Computed values

When chlorine transfer from adsorbed SiCl2N(CH3)2 to the Si-terminated HfSi(210) surface (b < c < a setting) to form adsorbed SiClN(CH3)2 is calculated with optB88-vdW//rev-vdW-DF2 (remark: the same calculation in rev-vdW-DF2 missed its lab check), the transition-state energy relative to the adsorbed reactant is 0.00 eV.